Calculated properties

DFT-LDA gives V5Ir [Cmmm] a reflectivity at 589 nm of 61.06 %, a 589 nm refractive index of 3.501, an extinction coefficient k at 589 nm of 3.963, a 193 nm refractive index of 1.048 and an extinction coefficient k at 193 nm of 2.551.
PBEsol+DMFT predicts that stannite InMn2CuSe4 (+1% uniaxial strain along [110], other dimensions held) has a largest persistent d-electron local moment in the paramagnet of 4.814 μB and a largest instantaneous d-shell moment m_inst of 4.833 μB.